DFT results

Formula  Space group  Case  Method  Remark  Result
ScNiSn  Pnma  r2SCAN-relaxed structure, b < a < c  r²SCAN + Boltzmann transport with a constant mean free path  not checked against measurements  orbital contribution to the transverse MR ratio (3-axis avg., B·λ = 100 T·nm) 1.9 %; orbital contribution to the transverse MR ratio (3-axis avg., B·λ = 1000 T·nm) 39 %; ordinary (orbital) longitudinal magnetoresistance averaged over three axes at a field–mean-free-path product of 100 T nm 1.0 %; ordinary (orbital) longitudinal magnetoresistance averaged over three axes at a field–mean-free-path product of 1000 T nm 19 %
titanium monosilicide  Pnma  random distribution of titanium vacancies, defect-to-lattice-site ratio 12.0:100, corresponding to 24% of the titanium positions  DFT (PBEsol)  -  density of states at the Fermi level 0.58 states/(eV atom)